First-principles data

r²SCAN run on glassy Al–Si–Mg–O (15.3 at.% Al, 13.8 at.% Si, 10.2 at.% Mg and 60.7 at.% O) (remark: a learned potential made the glass) finished: energy of formation per atom = -3.006 eV/atom
r2SCAN+rVV10 run on glassy Si–B–Al–Na–O (23.1 at.% Si, 8.7 at.% B, 2.5 at.% Al, 1.8 at.% Na and 63.9 at.% O) (remark: a learned potential made the glass) finished: density (d) = 2.160 g/cm3, E-modulus = 45.5 GPa, ⟨CN_cation⟩ = 3.80, average distance between bonded atoms = 1.644 angstrom, ΔE_form = -2.85 eV/atom
r2SCAN+rVV10 run on glassy SiCN:H (28 at.% Si, 57 at.% C, 7 at.% N and 8 at.% H, 2.716 g/cm3) (remark: a learned potential made the glass) finished: E-modulus = 273 GPa, mean coordination = 3.61, average distance between bonded atoms = 1.744 angstrom, ΔE_form = 0.197 eV/atom, hydrostatic stress (compression positive) = 0.58 GPa
r2SCAN with HSE06's shift run on glassy Ta–Bi–Nb–O (15.9 at.% Ta, 11.1 at.% Bi, 4.8 at.% Nb and 68.3 at.% O) (remark: a learned potential made the glass) finished: theoretical Tauc gap = 4.02 eV, refractive index at 633 nm = 2.207
HSE06 run on glassy GaSiSbS (atomic ratio Ga:Si:Sb:S = 10:11.5:24:54.5) (remark: a learned potential made the glass) finished: theoretical electronic gap not counting tail states = 2.27 eV
r2SCAN with HSE06's shift run on amorphous Si51B42Li7 oxide (remark: a learned potential made the glass) finished: theoretical Tauc gap = 7.88 eV, refractive index at 633 nm = 1.468
r2SCAN+D3 run on glassy GeTeSe (atomic ratio Ge:Te:Se = 29:25.6:45.4) (remark: a learned potential made the glass) finished: energy of formation per atom = -0.0882 eV/atom
r2SCAN with HSE06's shift run on glassy SnSe (atomic ratio Sn:Se = 15:85) (remark: a learned potential made the glass) finished: refractive index at 1550 nm = 2.697
r²SCAN run on glassy Si–Na–B–O (25.7 at.% Si, 11.9 at.% Na, 2 at.% B and 60.4 at.% O) (remark: a learned potential made the glass) finished: static relative permittivity ε_r = 5.58
r2SCAN with HSE06's shift run on glassy Si–Ti–La–Zr–O (17.5 at.% Si, 8.6 at.% Ti, 6.2 at.% La, 2.1 at.% Zr and 65.6 at.% O) (remark: a learned potential made the glass) finished: theoretical Tauc gap = 4.66 eV, refractive index at 633 nm = 1.826
r²SCAN run on glassy GaGeSe (atomic ratio Ga:Ge:Se = 27:18:55) (remark: a learned potential made the glass) finished: static relative permittivity ε_r = 14.6
r2SCAN+rVV10 run on glassy SiN:H (30 at.% Si, 20 at.% N and 50 at.% H, 1.970 g/cm3) (remark: a learned potential made the glass) finished: E-modulus = 58.4 GPa, average distance between bonded atoms = 1.780 angstrom, ΔE_form = -0.382 eV/atom, hydrostatic stress (compression positive) = 3.7 GPa
r2SCAN with HSE06's shift run on glassy GePTeS (atomic ratio Ge:P:Te:S = 9:12:41:38) (remark: a learned potential made the glass) finished: refractive index at 1550 nm = 3.402
r2SCAN with HSE06's shift run on amorphous B38Ca34Si28 oxide (remark: a learned potential made the glass) finished: theoretical Tauc gap = 6.74 eV, refractive index at 633 nm = 1.615
r2SCAN+rVV10 run on glassy Si–K–Na–Ge–O (20.8 at.% Si, 10.4 at.% K, 6.2 at.% Na, 4.2 at.% Ge and 58.3 at.% O) (remark: a learned potential made the glass) finished: density (d) = 2.540 g/cm3, E-modulus = 43.8 GPa, ⟨CN_cation⟩ = 4.84, average distance between bonded atoms = 2.182 angstrom, ΔE_form = -2.63 eV/atom
r2SCAN+rVV10 run on amorphous Si50Na35K15 oxide (remark: a learned potential made the glass) finished: density (d) = 2.369 g/cm3, E-modulus = 44.1 GPa, ⟨CN_cation⟩ = 4.67, average distance between bonded atoms = 2.152 angstrom, ΔE_form = -2.69 eV/atom
r2SCAN+rVV10 run on glassy Ta–Ti–Hf–O (12.8 at.% Ta, 10.6 at.% Ti, 7.8 at.% Hf and 68.8 at.% O) (remark: a learned potential made the glass) finished: density (d) = 7.091 g/cm3, E-modulus = 109 GPa, ⟨CN_cation⟩ = 5.84, average distance between bonded atoms = 1.999 angstrom, ΔE_form = -3.27 eV/atom
r²SCAN run on glassy SbSeS (atomic ratio Sb:Se:S = 41:23:36) (remark: a learned potential made the glass) finished: static relative permittivity ε_r = 25.3
r2SCAN with HSE06's shift run on glassy InGeAsSe (atomic ratio In:Ge:As:Se = 20:25:6:49) (remark: a learned potential made the glass) finished: refractive index at 1550 nm = 3.483
r2SCAN with HSE06's shift run on glassy Zn–Si–W–O (20.3 at.% Zn, 9.8 at.% Si, 7.5 at.% W and 62.4 at.% O) (remark: a learned potential made the glass) finished: theoretical Tauc gap = 4.08 eV, refractive index at 633 nm = 1.821
r2SCAN with HSE06's shift run on amorphous As5Se68S27 (remark: a learned potential made the glass) finished: refractive index at 1550 nm = 2.476
r²SCAN run on glassy Si–Ca–B–Al–O–N (16.4 at.% Si, 10 at.% Ca, 7.6 at.% B, 6 at.% Al, 54.1 at.% O and 6 at.% N) (remark: a learned potential made the glass) finished: static relative permittivity ε_r = 6.73
r2SCAN with HSE06's shift run on glassy GeTeSe (atomic ratio Ge:Te:Se = 18:69:13) (remark: a learned potential made the glass; this method failed a lab check: Tauc gap, between like materials) finished: theoretical Tauc gap = 0.769 eV
r²SCAN run on glassy Si–Zr–Y–O–N (25.3 at.% Si, 6.4 at.% Zr, 6 at.% Y, 41.7 at.% O and 20.5 at.% N) (remark: a learned potential made the glass) finished: static relative permittivity ε_r = 10.5